Relaxed structures from a DFT study of the etch step (*N)2(*NH)SiCl + HF(g) → (*N)(*NH)SiClF + *NH (HF breaking the Si-N back bond (to *N)) on β-Si3N4(0001) with 6.0 Cl and 6.0 NH per nm²

They can include metastable forms, forms that only their symmetry keeps from distorting, and reference structures, such as a clean host or a free molecule. Many lattices were held, and may come from another functional. Learned potentials proposed many of the starting structures, and made any amorphous part.

A slab (9 Cl, 1 F, 28 H, 60 N and 45 Si atoms), relaxed in r2SCAN+rVV10 with the first 60 atoms held:
143
Lattice="13.1581 0 0 -6.5791 11.3953 0 0 0 25" pbc="T T F"
H 10.907 0.976 6
H 6.859 1.361 6
H 1.971 1.461 6
H 4.328 4.775 6
H 0.28 5.159 6
H 8.55 5.26 6
H -2.251 8.573 6
H 6.859 8.958 6
H 1.971 9.058 6
H 4.546 1.866 6.36
H -0.657 2.727 6.36
H 9.269 3.005 6.359
H -2.033 5.664 6.36
H 5.922 6.525 6.36
H 2.689 6.803 6.359
H 4.546 9.463 6.36
H -0.657 10.323 6.36
H -3.89 10.602 6.359
N 8.772 0 7.197
Si 10.487 0.212 7.197
Si 7.731 1.379 7.197
Si 1.52 2.207 7.197
N -0.203 2.392 7.197
N 4.609 2.426 7.197
N 8.752 2.779 7.197
N 2.193 3.798 7.197
Si 3.908 4.011 7.197
Si 1.152 5.177 7.197
Si 8.099 6.006 7.197
N -1.97 6.225 7.197
N 6.376 6.191 7.197
N 2.173 6.577 7.197
N -4.386 7.597 7.197
Si -2.672 7.809 7.197
Si 7.731 8.975 7.197
Si 1.52 9.804 7.197
N -0.203 9.989 7.197
N 4.609 10.023 7.197
N -4.406 10.375 7.197
N 4.386 0 8.649
N 10.985 1.02 8.649
N 1.97 1.372 8.649
N 6.783 1.406 8.649
Si 5.059 1.591 8.649
Si -1.152 2.42 8.649
Si 9.251 3.586 8.649
N -2.193 3.799 8.649
N 4.406 4.818 8.649
N 0.203 5.205 8.649
N 8.549 5.171 8.649
Si -1.52 5.389 8.649
Si 5.427 6.218 8.649
Si 2.672 7.384 8.649
N 4.386 7.597 8.649
N -2.173 8.617 8.649
N 1.97 8.969 8.649
N 6.782 9.003 8.649
Si 5.059 9.188 8.649
Si -1.152 10.017 8.649
Si -3.908 11.183 8.649
N 8.761 -0.001 10.097
Si 10.476 0.207 10.098
Si 7.737 1.386 10.097
Si 1.516 2.238 10.076
N -0.211 2.443 10.094
N 4.611 2.415 10.099
N 8.745 2.797 10.096
N 2.203 3.809 10.109
Si 3.92 4.01 10.1
Si 1.153 5.189 10.099
Si 8.091 6.003 10.099
N -1.953 6.222 10.097
N 6.364 6.176 10.097
N 2.174 6.591 10.098
N -4.38 7.587 10.098
Si -2.669 7.803 10.096
Si 7.737 8.963 10.098
Si 1.516 9.804 10.097
N -0.212 9.978 10.096
N 4.569 9.994 10.091
N -4.358 10.352 10.092
F 6.503 11.363 11.143
H 0.666 0.532 11.435
N 10.858 1.1 11.54
N 1.959 1.353 11.543
Si -1.186 2.428 11.544
N 6.779 8.869 11.541
Si 5.07 9.183 11.548
Si -3.853 11.15 11.546
N 6.788 1.395 11.55
Si 5.08 1.592 11.555
Si 9.242 3.594 11.561
N 4.393 4.826 11.552
N 0.206 5.189 11.55
N 8.564 5.182 11.551
Si -1.51 5.396 11.558
Si 5.425 6.218 11.563
Si 2.669 7.396 11.56
N -2.192 8.624 11.552
N 1.979 8.979 11.553
Si -1.143 9.995 11.558
N -2.202 3.816 11.654
N 4.382 7.594 11.658
N -2.165 11.393 11.652
N -0.144 2.372 12.9
N 4.554 2.47 12.914
N 8.693 2.744 12.933
N 6.437 6.161 12.935
N -1.982 6.288 12.928
N 2.139 6.523 12.924
N -0.139 9.973 12.929
N 4.58 10.101 12.899
N -4.449 10.307 12.898
Si 10.447 0.239 12.972
Si 7.729 1.361 12.997
Si 1.537 2.234 13
Si 3.886 4.02 12.989
Si 1.151 5.159 12.991
Si 8.117 6.01 12.996
Si -2.691 7.817 12.996
Si 7.727 8.924 12.972
Si 1.541 9.817 12.996
N 8.759 0.002 13.071
N 2.192 3.8 13.05
N -4.38 7.584 13.066
H 4.579 1.949 13.783
H -0.614 2.582 13.775
H 9.148 3.014 13.797
H -2 5.75 13.787
H 5.98 6.431 13.798
H 2.595 6.792 13.789
H 4.584 9.586 13.772
H -0.6 10.246 13.789
H -4.024 10.579 13.778
Cl 10.955 1.115 14.782
Cl 2.034 1.341 14.789
Cl 6.7 1.349 14.791
Cl 4.379 4.88 14.8
Cl 0.145 5.129 14.793
Cl 8.645 5.151 14.802
Cl -2.204 8.714 14.794
Cl 2.068 8.943 14.793
Cl 6.717 8.949 14.776

A slab (9 Cl, 1 F, 28 H, 60 N and 45 Si atoms), relaxed in r2SCAN+rVV10 with the first 60 atoms held:
143
Lattice="13.1581 0 0 -6.5791 11.3953 0 0 0 25" pbc="T T F"
H 10.907 0.976 6
H 6.859 1.361 6
H 1.971 1.461 6
H 4.328 4.775 6
H 0.28 5.159 6
H 8.55 5.26 6
H -2.251 8.573 6
H 6.859 8.958 6
H 1.971 9.058 6
H 4.546 1.866 6.36
H -0.657 2.727 6.36
H 9.269 3.005 6.359
H -2.033 5.664 6.36
H 5.922 6.525 6.36
H 2.689 6.803 6.359
H 4.546 9.463 6.36
H -0.657 10.323 6.36
H -3.89 10.602 6.359
N 8.772 0 7.197
Si 10.487 0.212 7.197
Si 7.731 1.379 7.197
Si 1.52 2.207 7.197
N -0.203 2.392 7.197
N 4.609 2.426 7.197
N 8.752 2.779 7.197
N 2.193 3.798 7.197
Si 3.908 4.011 7.197
Si 1.152 5.177 7.197
Si 8.099 6.006 7.197
N -1.97 6.225 7.197
N 6.376 6.191 7.197
N 2.173 6.577 7.197
N -4.386 7.597 7.197
Si -2.672 7.809 7.197
Si 7.731 8.975 7.197
Si 1.52 9.804 7.197
N -0.203 9.989 7.197
N 4.609 10.023 7.197
N -4.406 10.375 7.197
N 4.386 0 8.649
N 10.985 1.02 8.649
N 1.97 1.372 8.649
N 6.783 1.406 8.649
Si 5.059 1.591 8.649
Si -1.152 2.42 8.649
Si 9.251 3.586 8.649
N -2.193 3.799 8.649
N 4.406 4.818 8.649
N 0.203 5.205 8.649
N 8.549 5.171 8.649
Si -1.52 5.389 8.649
Si 5.427 6.218 8.649
Si 2.672 7.384 8.649
N 4.386 7.597 8.649
N -2.173 8.617 8.649
N 1.97 8.969 8.649
N 6.782 9.003 8.649
Si 5.059 9.188 8.649
Si -1.152 10.017 8.649
Si -3.908 11.183 8.649
Si 10.513 0.209 10.114
Si 7.749 1.371 10.091
Si 1.494 2.243 10.075
N -0.221 2.4 10.106
N 4.601 2.409 10.094
N 8.745 2.785 10.086
N 2.196 3.793 10.115
Si 3.915 4.006 10.102
Si 1.149 5.192 10.098
Si 8.078 6.006 10.1
N -1.971 6.231 10.081
N 6.351 6.185 10.105
N 2.184 6.577 10.085
N 8.766 7.594 10.104
Si -2.675 7.806 10.095
Si 7.727 8.968 10.103
Si 1.528 9.795 10.105
N -0.201 9.986 10.091
N 4.631 10.014 10.106
N -4.391 10.37 10.098
N 2.215 11.388 10.116
N 6.809 1.384 11.542
Si 5.107 1.6 11.547
Si 9.212 3.607 11.542
N 0.183 5.198 11.513
Si -1.524 5.405 11.538
N -2.192 8.631 11.545
N 4.422 0.014 11.613
H 0.884 0.706 11.56
N 11.027 1.036 11.572
N 1.77 1.244 11.582
Si -1.188 2.502 11.569
N 10.908 3.84 11.574
N 4.374 4.797 11.563
N 8.523 5.182 11.551
Si 5.402 6.188 11.575
Si 2.657 7.35 11.573
N 1.979 8.95 11.554
N 6.792 9.006 11.565
Si 5.064 9.168 11.571
Si -1.135 9.999 11.553
Si -3.821 11.094 11.564
N 4.376 7.581 11.655
N 4.587 2.456 12.899
N 8.729 2.719 12.91
N -0.222 2.789 12.946
N 6.421 6.189 12.937
N -2.003 6.282 12.909
N 2.136 6.397 12.883
N -0.13 9.993 12.921
N 4.568 10.064 12.928
N -4.302 10.24 12.934
Si 10.483 0.22 13.005
Si 7.748 1.347 12.995
N 2.14 3.65 13.038
Si 3.816 3.958 12.99
Si 1.109 5.016 12.974
Si 8.099 6.013 13.002
Si -2.696 7.82 12.999
Si 7.754 8.948 13.01
Si 1.552 9.807 12.992
N 8.769 7.58 13.057
N 2.208 11.386 13.054
Si 1.336 2.065 13.284
F 0.544 0.624 13.644
H 4.493 1.895 13.739
H -0.825 2.71 13.763
H 9.173 3.007 13.774
H -1.922 5.775 13.784
H 5.947 6.398 13.808
H 2.571 6.651 13.763
H 4.562 9.536 13.793
H -0.595 10.237 13.788
H -4.079 10.692 13.817
Cl 10.942 1.122 14.802
Cl 6.728 1.351 14.782
Cl 4.335 4.867 14.776
Cl 8.616 5.132 14.794
Cl 0.188 5.223 14.824
Cl -2.158 8.651 14.804
Cl 2.054 8.889 14.765
Cl 6.752 8.992 14.799
Cl 2.483 1.62 15.048

A slab (9 Cl, 1 F, 28 H, 60 N and 45 Si atoms), relaxed in r2SCAN+rVV10 with the first 60 atoms held:
143
Lattice="13.1581 0 0 -6.5791 11.3953 0 0 0 25" pbc="T T F"
H 10.907 0.976 6
H 6.859 1.361 6
H 1.971 1.461 6
H 4.328 4.775 6
H 0.28 5.159 6
H 8.55 5.26 6
H -2.251 8.573 6
H 6.859 8.958 6
H 1.971 9.058 6
H 4.546 1.866 6.36
H -0.657 2.727 6.36
H 9.269 3.005 6.359
H -2.033 5.664 6.36
H 5.922 6.525 6.36
H 2.689 6.803 6.359
H 4.546 9.463 6.36
H -0.657 10.323 6.36
H -3.89 10.602 6.359
N 8.772 0 7.197
Si 10.487 0.212 7.197
Si 7.731 1.379 7.197
Si 1.52 2.207 7.197
N -0.203 2.392 7.197
N 4.609 2.426 7.197
N 8.752 2.779 7.197
N 2.193 3.798 7.197
Si 3.908 4.011 7.197
Si 1.152 5.177 7.197
Si 8.099 6.006 7.197
N -1.97 6.225 7.197
N 6.376 6.191 7.197
N 2.173 6.577 7.197
N -4.386 7.597 7.197
Si -2.672 7.809 7.197
Si 7.731 8.975 7.197
Si 1.52 9.804 7.197
N -0.203 9.989 7.197
N 4.609 10.023 7.197
N -4.406 10.375 7.197
N 4.386 0 8.649
N 10.985 1.02 8.649
N 1.97 1.372 8.649
N 6.783 1.406 8.649
Si 5.059 1.591 8.649
Si -1.152 2.42 8.649
Si 9.251 3.586 8.649
N -2.193 3.799 8.649
N 4.406 4.818 8.649
N 0.203 5.205 8.649
N 8.549 5.171 8.649
Si -1.52 5.389 8.649
Si 5.427 6.218 8.649
Si 2.672 7.384 8.649
N 4.386 7.597 8.649
N -2.173 8.617 8.649
N 1.97 8.969 8.649
N 6.782 9.003 8.649
Si 5.059 9.188 8.649
Si -1.152 10.017 8.649
Si -3.908 11.183 8.649
N 8.772 -0.001 10.104
Si 10.488 0.206 10.098
Si 7.736 1.383 10.097
Si 1.512 2.209 10.098
N -0.214 2.388 10.097
N 4.618 2.419 10.097
N 8.754 2.789 10.097
N 2.193 3.798 10.106
Si 3.909 4.003 10.095
Si 1.156 5.183 10.098
Si 8.092 6.007 10.098
N -1.962 6.217 10.097
N 6.365 6.186 10.097
N 2.177 6.587 10.097
N -4.386 7.596 10.104
Si -2.669 7.802 10.098
Si 7.736 8.98 10.097
Si 1.512 9.806 10.098
N -0.215 9.985 10.097
N 4.619 10.016 10.097
N -4.405 10.387 10.097
N 10.967 1.027 11.549
N 1.985 1.385 11.55
N 6.786 1.388 11.549
N 4.389 4.825 11.547
N 0.206 5.186 11.549
N -2.191 8.623 11.55
N 1.984 8.98 11.55
N 6.786 8.984 11.549
N 4.386 0 11.644
Si 5.071 1.586 11.554
Si -1.161 2.413 11.557
Si 9.247 3.596 11.557
N -2.194 3.798 11.644
N 8.558 5.18 11.551
Si -1.511 5.385 11.557
Si 5.42 6.213 11.555
Si 2.671 7.396 11.556
N 4.387 7.598 11.645
Si 5.07 9.186 11.556
Si -1.161 10.009 11.557
Si -3.91 11.194 11.557
N -0.142 2.392 12.921
N 4.582 2.48 12.919
N 8.719 2.725 12.921
N 6.434 6.187 12.924
N -2.001 6.277 12.921
N 2.147 6.52 12.918
N -0.142 9.988 12.921
N 4.581 10.079 12.92
N -4.439 10.324 12.921
Si 10.465 0.222 12.992
Si 7.735 1.355 12.992
Si 1.535 2.219 12.994
Si 3.881 4.013 12.978
Si 1.154 5.157 12.992
Si 8.115 6.019 12.993
Si -2.695 7.816 12.992
Si 7.736 8.953 12.99
Si 1.536 9.82 12.991
N 8.772 0 13.059
N 2.192 3.798 13.067
N 8.77 7.596 13.058
H 4.579 1.95 13.783
H -0.6 2.651 13.788
H 9.172 2.994 13.787
H -1.989 5.753 13.788
H 5.99 6.509 13.776
H 2.57 6.816 13.79
H 4.59 9.554 13.787
H -0.601 10.244 13.788
H -3.986 10.592 13.787
Cl 10.966 1.1 14.791
Cl 2.052 1.349 14.791
Cl 6.72 1.351 14.791
Cl 4.4 4.889 14.797
Cl 8.625 5.147 14.794
Cl 0.151 5.158 14.792
Cl -2.195 8.696 14.791
Cl 2.047 8.945 14.791
Cl 6.721 8.944 14.79
H 2.823 4.079 16.305
F 2.36 3.853 17.077

A slab (9 Cl, 1 F, 28 H, 60 N and 45 Si atoms), relaxed in r2SCAN+rVV10 with the first 60 atoms held:
143
Lattice="13.1581 0 0 -6.5791 11.3953 0 0 0 25" pbc="T T F"
H 10.907 0.976 6
H 6.859 1.361 6
H 1.971 1.461 6
H 4.328 4.775 6
H 0.28 5.159 6
H 8.55 5.26 6
H -2.251 8.573 6
H 6.859 8.958 6
H 1.971 9.058 6
H 4.546 1.866 6.36
H -0.657 2.727 6.36
H 9.269 3.005 6.359
H -2.033 5.664 6.36
H 5.922 6.525 6.36
H 2.689 6.803 6.359
H 4.546 9.463 6.36
H -0.657 10.323 6.36
H -3.89 10.602 6.359
N 8.772 0 7.197
Si 10.487 0.212 7.197
Si 7.731 1.379 7.197
Si 1.52 2.207 7.197
N -0.203 2.392 7.197
N 4.609 2.426 7.197
N 8.752 2.779 7.197
N 2.193 3.798 7.197
Si 3.908 4.011 7.197
Si 1.152 5.177 7.197
Si 8.099 6.006 7.197
N -1.97 6.225 7.197
N 6.376 6.191 7.197
N 2.173 6.577 7.197
N -4.386 7.597 7.197
Si -2.672 7.809 7.197
Si 7.731 8.975 7.197
Si 1.52 9.804 7.197
N -0.203 9.989 7.197
N 4.609 10.023 7.197
N -4.406 10.375 7.197
N 4.386 0 8.649
N 10.985 1.02 8.649
N 1.97 1.372 8.649
N 6.783 1.406 8.649
Si 5.059 1.591 8.649
Si -1.152 2.42 8.649
Si 9.251 3.586 8.649
N -2.193 3.799 8.649
N 4.406 4.818 8.649
N 0.203 5.205 8.649
N 8.549 5.171 8.649
Si -1.52 5.389 8.649
Si 5.427 6.218 8.649
Si 2.672 7.384 8.649
N 4.386 7.597 8.649
N -2.173 8.617 8.649
N 1.97 8.969 8.649
N 6.782 9.003 8.649
Si 5.059 9.188 8.649
Si -1.152 10.017 8.649
Si -3.908 11.183 8.649
N 8.772 -0.001 10.104
Si 10.488 0.205 10.097
Si 7.736 1.383 10.098
Si 1.512 2.21 10.096
N -0.214 2.388 10.097
N 4.617 2.419 10.097
N 8.754 2.79 10.097
N 2.193 3.799 10.106
Si 3.909 4.004 10.098
Si 1.157 5.183 10.098
Si 8.092 6.008 10.098
N -1.961 6.217 10.097
N 6.365 6.186 10.097
N 2.176 6.588 10.097
N -4.386 7.597 10.104
Si -2.669 7.802 10.098
Si 7.736 8.981 10.097
Si 1.513 9.805 10.098
N -0.214 9.985 10.097
N 4.619 10.016 10.097
N -4.404 10.387 10.096
N 10.968 1.025 11.548
N 1.983 1.383 11.548
N 6.786 1.389 11.55
N 4.389 4.825 11.55
N 8.562 5.182 11.55
N -2.189 8.622 11.55
N 1.983 8.98 11.55
N 6.787 8.989 11.55
N 4.386 -0.001 11.644
Si 5.07 1.587 11.556
Si -1.162 2.412 11.555
Si 9.248 3.597 11.557
N -2.193 3.798 11.646
N 0.207 5.187 11.55
Si -1.51 5.385 11.557
Si 5.419 6.212 11.557
Si 2.671 7.396 11.556
N 4.387 7.598 11.645
Si 5.07 9.185 11.557
Si -1.159 10.009 11.556
Si -3.908 11.192 11.555
N -0.144 2.388 12.922
N 4.577 2.478 12.921
N 8.72 2.726 12.921
N 6.437 6.191 12.921
N -1.999 6.277 12.922
N 2.146 6.523 12.921
N -0.142 9.99 12.92
N 4.581 10.078 12.921
N -4.435 10.325 12.922
Si 10.465 0.22 12.99
Si 7.736 1.356 12.991
Si 1.534 2.227 12.981
Si 3.887 4.018 12.992
Si 1.157 5.157 12.991
Si 8.116 6.021 12.992
Si -2.692 7.815 12.991
Si 7.737 8.953 12.991
Si 1.536 9.819 12.991
N 8.772 0 13.059
N 2.193 3.798 13.061
N -4.385 7.597 13.06
H 4.613 1.961 13.791
H -0.598 2.682 13.779
H 9.173 2.994 13.787
H -2.001 5.748 13.786
H 5.979 6.453 13.786
H 2.599 6.792 13.786
H 4.579 9.549 13.786
H -0.6 10.251 13.786
H -3.941 10.556 13.775
Cl 10.967 1.096 14.791
Cl 2.046 1.351 14.796
Cl 6.725 1.351 14.793
Cl 4.39 4.891 14.793
Cl 0.146 5.148 14.791
Cl 8.626 5.148 14.793
Cl -2.192 8.698 14.79
Cl 2.047 8.945 14.79
Cl 6.73 8.96 14.792
H 0.321 0.293 16.149
F 0.055 0.071 17.009
